Simulation summary

HSE06-D3(BJ)//r2SCAN+rVV10 with a ωB97M-V cluster correction run on hydroxylated (101) face of α-cristobalite (SiO₂) bearing 4.9 Q³ silanols per nm², etch step (*CH2)2(*O)SiF + H(g) → (*CH2)2SiF• + *OH (H• breaking the Si-O back bond, from the O side; CH2 in place of two of the site's O neighbours), 1.63 nm² cell (remark: r2SCAN+rVV10 missed its lab check on barriers; a lower path may exist; semilocal DFT tends to lower or remove radicals' barriers) finished: activation energy from the adsorbed state = 2.05 eV, transition-state energy minus the sum of the isolated reactant energies = 2.00 eV, backward activation energy Ea,b = 0.67 eV